First-principles data

According to HSE, ordered Mg₀.₇₅Hg₀.₂₅Te (P4̄3m) has a computed band-gap energy of 1.98 eV.